Formula & Symmetry & System & Theory & Remark & Result \\
\hline
Re2C & P63/mmc & neutral C-site vacancy, supercell of 24 atoms, under carbon-rich conditions & PBEsol & doubtful: it includes the strain energy of another functional's geometry & energy of formation 1.9 eV \\
(11-20)-oriented NbSiC2 surface & R3m & 8.0 Å thin film & PET-MAD-S 1.6 (machine-learned potential) & - & γ_surf 2.1 J m⁻² \\